{"formula": "BeCdSe2", "sg": "Pmc21", "case": "(010) surface, 13.9 Å film", "xc": "r²SCAN", "ionization potential [eV]": 5.70}
{"formula": "rhombohedral SrZnO2 (11-20) surface", "sg": "#166", "case": "3.8 Å thin film", "xc": "vdW-DF-cx", "ionization potential [eV]": 4.67}
{"formula": "pyroxene-type BiGaO3 (001) surface", "case": "5.0 Å thin film", "xc": "r²SCAN", "ionization potential [eV]": 5.26}
{"formula": "double perovskite La2NiRuO6 (010) surface", "case": "8.5 Å thin film", "xc": "HSE", "ionization potential [eV]": 5.27}
{"formula": "orthorhombic KPdH (100) surface", "sg": "#63", "case": "10.9 Å thin film", "xc": "HISS+SOC", "ionization potential [eV]": 3.86}
{"formula": "TlGeF2Br", "sg": "P21/m", "case": "sheet, 1 layer", "xc": "TM", "ionization potential [eV]": 5.79}
{"formula": "tetragonal ordered Rb0.8K0.2F (110) surface", "sg": "#87", "case": "12.4 Å thin film", "xc": "r²SCAN", "ionization potential [eV]": 5.78}
{"formula": "orthorhombic Ca2SnS4 (100) surface", "sg": "#55", "case": "17.6 Å thin film", "xc": "r²SCAN", "ionization potential [eV]": 5.60}